First-principles data

Mn$_3$Fe$_2$Co$_2$ (11$\bar{2}$0) (R$\bar{3}$m), 3.6 Å slab by PBEsol (remark: doubtful) -> average DOS within approximately ±0.2 eV of the Fermi level 1.265 states/eV per atom, spin polarization near the Fermi level -16.86 %, highest spin magnetic moment among all atomic sites 3.372 Bohr magnetons
Sr$_2$Ni$_3$ (10$\bar{1}$0) (P$\bar{3}$m1), 14.0 Å slab by SG4 -> average DOS within approximately ±0.2 eV of the Fermi level 1.127 states/eV per atom
Co$_2$PdNi$_2$ (I4/mmm) by HISS -> average DOS within approximately ±0.2 eV of the Fermi level 0.347 states/eV per atom, spin polarization near the Fermi level -38.63 %, highest spin magnetic moment among all atomic sites 2.312 Bohr magnetons
SrScSn (100) (P4/nmm), 7.2 Å slab by HSE06 -> average DOS within approximately ±0.2 eV of the Fermi level 1.025 states/eV per atom
Zr$_2$Co$_3$Al (10$\bar{1}$0) (P6$_3$/mmc), 13.1 Å slab by PBEsol -> average DOS within approximately ±0.2 eV of the Fermi level 0.974 states/eV per atom
Ir$_5$RhAl$_6$ (010) (Cmmm), 19.0 Å slab by BLYP -> average DOS within approximately ±0.2 eV of the Fermi level 0.269 states/eV per atom
Sc$_3$IrGa$_2$Al$_3$, slab model of the (10$\bar{1}$0) surface, ≈12-Å-thick layer with the outermost Ga substituted by Sn, indices in the ordered crystal's lattice basis by r2SCAN (remark: doubtful: the average over energy may be far from the value at the Fermi level itself, and can even change the other way) -> average DOS within approximately ±0.2 eV of the Fermi level 0.625 states/eV per atom
Ti2PdN (P63/mmc), (11-20) surface, 7.4 Å film by PBEsol -> average DOS within approximately ±0.2 eV of the Fermi level 0.751 states/eV per atom
Ta$_2$NbWC$_3$ (11$\bar{2}$0) (R3m), 6.2 Å slab by optPBE-vdW -> average DOS within approximately ±0.2 eV of the Fermi level 0.607 states/eV per atom
Ta$_6$Mo, slab model of the (10$\bar{1}$1) surface, approx. thickness: 8 Å, orientation: {653} (parent cubic basis) by vdW-DF2 -> average DOS within approximately ±0.2 eV of the Fermi level 1.113 states/eV per atom
Mn4YSi2(110) (No. 65), d_slab = 14.7 Å by PBEsol -> average DOS within approximately ±0.2 eV of the Fermi level 0.843 states/eV per atom
Au$_5$Ag (P$\bar{6}$2m) by HSE06 -> average DOS within approximately ±0.2 eV of the Fermi level 0.249 states/eV per atom
VW$_2$Si$_6$ (C222) by PBEsol -> average DOS within approximately ±0.2 eV of the Fermi level 0.278 states/eV per atom, G$_{VRH}$ 167.0 GPa, isotropic Young's modulus in the Voigt–Reuss–Hill (VRH) scheme 399.5 GPa, ν$_H$ 0.196, polycrystalline P-wave velocity 7.293 km s⁻¹, speed of sound (shear waves, polycrystal) 4.482 km s⁻¹
Mg2InN (R-3m), (11-20) surface, 8.0 Å film by PBEsol (remark: doubtful) -> average DOS within approximately ±0.2 eV of the Fermi level 0.203 states/eV per atom
VAl$_5$, slab model of the (10$\bar{1}$0) surface, thickness ≈ 13 Å, indexed as {11-20} in the underlying hexagonal cell, Ga substituted for the outermost Al by r2SCAN (remark: doubtful) -> average DOS within approximately ±0.2 eV of the Fermi level 0.389 states/eV per atom, spin polarization near the Fermi level -4.61 %, highest spin magnetic moment among all atomic sites 2.529 Bohr magnetons
Li$_2$CdSb, slab model of the (110) surface, approx. thickness 7 Å, Mg instead of the outermost Cd by r2SCAN -> average DOS within approximately ±0.2 eV of the Fermi level 0.337 states/eV per atom
Sc3Ru2Ga (P4/mmm), (110) surface, 9.1 Å film by r2SCAN -> average DOS within approximately ±0.2 eV of the Fermi level 0.740 states/eV per atom
MoRh2Al (P4/mmm), (110) surface, 6.0 Å film by PBEsol -> average DOS within approximately ±0.2 eV of the Fermi level 0.928 states/eV per atom
LaNi$_3$Zn$_2$ (110) (Cmcm), 6.1 Å slab by HSE06 -> average DOS within approximately ±0.2 eV of the Fermi level 0.461 states/eV per atom
Mg$_3$ZrPt$_2$ (110) (Pmc2$_1$), 7.4 Å slab by HSE06 -> average DOS within approximately ±0.2 eV of the Fermi level 0.464 states/eV per atom
Ru2PrP2(100) (No. 139), d_slab = 8.1 Å by PBEsol (remark: doubtful) -> average DOS within approximately ±0.2 eV of the Fermi level 1.754 states/eV per atom
MgLaAg$_2$ (10$\bar{1}$0) (P6$_3$/mmc), 12.5 Å slab by r2SCAN -> average DOS within approximately ±0.2 eV of the Fermi level 0.831 states/eV per atom
FeIr$_2$Pt (100) (I$\bar{4}$m2), 3.8 Å slab by HSE06 -> average DOS within approximately ±0.2 eV of the Fermi level 0.401 states/eV per atom, spin polarization near the Fermi level 1.19 %, highest spin magnetic moment among all atomic sites 3.621 Bohr magnetons
Sc4RhPd2Ga (R-3m) by r2SCAN+SOC -> average DOS within approximately ±0.2 eV of the Fermi level 0.481 states/eV per atom
Sc$_2$Mn$_2$Ga$_2$C (100) (C2/m), 4.3 Å slab by PBEsol -> average DOS within approximately ±0.2 eV of the Fermi level 0.755 states/eV per atom, spin polarization near the Fermi level 30.89 %, highest spin magnetic moment among all atomic sites 3.011 Bohr magnetons
B2 ScZn (Pm-3m), (110) surface, 9.3 Å film by LDA -> average DOS within approximately ±0.2 eV of the Fermi level 1.297 states/eV per atom
TaCrGaC (11$\bar{2}$0) (P$\bar{3}$m1), 7.5 Å slab by PBEsol -> average DOS within approximately ±0.2 eV of the Fermi level 0.686 states/eV per atom, spin polarization near the Fermi level 11.06 %, highest spin magnetic moment among all atomic sites 1.729 Bohr magnetons
Cr2B (I4/mcm), (101) surface, 11.4 Å film by LDA -> average DOS within approximately ±0.2 eV of the Fermi level 0.981 states/eV per atom
LuCuIn (10$\bar{1}$0) (P$\bar{6}$2m), 18.9 Å slab by r2SCAN -> average DOS within approximately ±0.2 eV of the Fermi level 0.509 states/eV per atom
Pt$_5$Cu$_4$ (110) (I4/mmm), 11.4 Å slab by MGGAC -> average DOS within approximately ±0.2 eV of the Fermi level 0.800 states/eV per atom
NiCu$_8$ (001) (I4/mmm), 5.3 Å slab by r2SCAN+rVV10 (remark: doubtful) -> average DOS within approximately ±0.2 eV of the Fermi level 0.403 states/eV per atom
MgCu$_3$Zn$_2$, slab model of the (10$\bar{1}$0) surface, approx. thickness 11 Å, Ag instead of the outermost Cu by vdW-DF2 (remark: doubtful) -> average DOS within approximately ±0.2 eV of the Fermi level 0.375 states/eV per atom